DFT results

Q: What does r2SCAN give for scandium niobium carbide (ScNb₃C₄) (space group #65)?
A: The bulk modulus K is 276 GPa.

Q: What does r2SCAN give for hafnium indium nitride (Hf₃InN) (space group #63)?
A: The lowest energy change on exchanging the positions of two dissimilar atoms is 3.25 eV.

Q: What does PBE0 give for LuAP (LuAlO₃)?
A: The enthalpy of formation is -3.45 eV/atom.

Task: estimate the r2SCAN result for Zr₈C₃N₂ (space group #12).
Answer: surface energy for the energetically favored orientation and termination 1.76 J m-2

Q: What does DD-r2SCANH with spin-orbit coupling give for AgNb3O8 (space group Ibam)?
A: The minimum direct energy gap less the fundamental gap with the dielectric-dependent hybrid DD-r²SCANH is 0.00 eV.

Q: What does r2SCAN give for the (211) facet of scandium nickel boride (ScNiB₄) (space group #55) (treated as non-magnetic)?
A: The workfunction is 4.44 eV.

Task: estimate the r2SCAN+U result for holmium manganese oxide (HoMnO₃) (space group #62).
Answer: modulus of rigidity (G) 80 GPa and modulus of elasticity 209 GPa

Task: estimate the PBEsol result for titanium nitride (Ti₈N₅) (space group #115).
Answer: D_calc 5.12 g/cm³, energy relative to competing phases 44 meV atom⁻¹ and Fermi-level density of states 0.50 per eV per atom